Calculated properties

Formula	Space group	System	Method	Remark	Result
WC-type ZrTe	-	substitutional Na impurity at the Zr site (NaZr), 6.25% Na	r2SCAN meta-GGA	-	DOS within ~0.4 eV of EF 0.414 states/eV per atom
SrCuSi₃	I4mm, No. 107	neutral vacancy on the Si sublattice (VSi) (4-fold site), 25-atom cell	HSE06 hybrid DFT	-	DOS within ~0.4 eV of EF 0.224 states/eV per atom
Sc₃GaO	Pm-3m, No. 221	substitutional N impurity at the O site (NO), 1 in 7	HSE06 hybrid DFT	-	DOS within ~0.4 eV of EF 0.481 states/eV per atom
Nb₃Si₂	P4/mbm, No. 127	substitutional Fe impurity at the Nb site (FeNb) (4-fold site), 16.7% Fe	WC	-	DOS within ~0.4 eV of EF 0.633 states/eV per atom; near-EF spin polarization -11.89 %; total magnetization of the cell 2.354 Bohr magnetons; maximum local spin moment 2.226 Bohr magnetons
FeAl₆	Cmcm, No. 63	substitutional Sc impurity at the Al site (ScAl) (site 2 of 3), 1 in 24	r2SCAN+SOC	-	DOS within ~0.4 eV of EF 0.316 states/eV per atom
Nb₁₂Al₃Sn	Pmmm, No. 47	neutral vacancy on the Nb sublattice (VNb) (site 3 of 5), 32-atom cell	HSEsol	-	DOS within ~0.4 eV of EF 0.866 states/eV per atom
Ag₆Zn₆Sn	C2/m, No. 12	substitutional Mg impurity at the Zn site (MgZn) (site 1 of 2), 1 in 12	r2SCAN+SOC	-	DOS within ~0.4 eV of EF 0.249 states/eV per atom
PdAl	P2₁3, No. 198	substitutional Ga impurity at the Al site (GaAl), 1 in 16	HSEsol	-	DOS within ~0.4 eV of EF 0.232 states/eV per atom
Hf₃ZrS₇Te	Pm, No. 6	neutral S self-interstitial (Sᵢ), 24-atom cell	MGGAC	doubtful: the average over energy may be far from the value at the Fermi level itself, and can even change the other way	DOS within ~0.4 eV of EF 0.072 states/eV per atom
Mg2ZrRh	F-43m	neutral Rh vacancy, 32-atom cell	r2SCAN meta-GGA	-	DOS within ~0.4 eV of EF 0.736 states/eV per atom
Ti2ZnAl2Ga	P2/m	-	HSE12s	-	DOS within ~0.4 eV of EF 0.322 states/eV per atom; ΔH_mix relative to Ti₂ZnAl₃ (Cmmm) and Ti₂ZnGa₃ (Cmmm) -7.657 meV atom⁻¹
Ba₆PtNi	P-31c, No. 163	-	SCAN+rVV10	-	DOS within ~0.4 eV of EF 0.813 states/eV per atom
Sc₃Ta₂NbC₆	C2/m, No. 12	-	MS-PBEl	-	DOS within ~0.4 eV of EF 0.152 states/eV per atom
ordered Ta₀.₅Nb₀.₅Mo₃	P4/mmm, No. 123	neutral Nb-on-Ta antisite (NbTa), 32-atom cell	HSE06 hybrid DFT	-	DOS within ~0.4 eV of EF 0.411 states/eV per atom
CaPtGa	P-6m2, No. 187	-	HISS	-	DOS within ~0.4 eV of EF 0.440 states/eV per atom
Au₂Ag₃	I4/mmm, No. 139	substitutional Ni impurity at the Ag site (NiAg) (next to 4 Ag and 8 Au), 1 in 15	r2SCAN meta-GGA	-	DOS within ~0.4 eV of EF 0.315 states/eV per atom
TaNbSn	I4mm	neutral Nb-on-Ta antisite, 27-atom cell	GGA-PBEsol	-	DOS within ~0.4 eV of EF 0.533 states/eV per atom
La2Ir2Cu	C2/m	-	HSE12s	-	DOS within ~0.4 eV of EF 0.469 states/eV per atom
TaSn₃S₄Se₄	P2/m, No. 10	substitutional Br impurity at the Se site (BrSe) (next to 3 Sn), 1 in 8	r2SCAN meta-GGA	-	DOS within ~0.4 eV of EF 0.269 states/eV per atom
YScIr	Pnma	-	r2SCAN+rVV10	-	DOS within ~0.4 eV of EF 0.811 states/eV per atom
MgMnPd14	P4/mmm	neutral Pd vacancy (site 4 of 5), 32-atom cell	r2SCAN meta-GGA	-	DOS within ~0.4 eV of EF 1.074 states/eV per atom; near-EF spin polarization -10.15 %; maximum local spin moment 4.299 Bohr magnetons
Zr2RhNiCu2In2	P-4m2	neutral Rh vacancy, 32-atom cell	BEEF-vdW	-	DOS within ~0.4 eV of EF 0.577 states/eV per atom
SrZrCu10	Pmmm	neutral H interstitial, 24-atom cell	r2SCAN+rVV10	-	DOS within ~0.4 eV of EF 0.468 states/eV per atom
CoNiCuAl	F-43m, No. 216	substitutional Ga impurity at the Al site (GaAl), 1 in 8	r2SCAN meta-GGA	-	DOS within ~0.4 eV of EF 0.821 states/eV per atom